aqueous [Hf(H3SiO4)2(OH)4]²⁻, octahedral, singlet, ligand bound by 2 O, protonated at O ×6; ligand, in any protonation state: silicate | ωB97M-V/SMD//B3LYP-D4 with no outer waters | intrinsic atomic orbital partial charge on hafnium: 1.65 e | mean IAO group charge of a coordinated H₃SiO₄ unit: -0.78 e | mean IAO charge of the hydroxo ligands: -0.52 e | highest IAO charge on any H atom: 0.417 e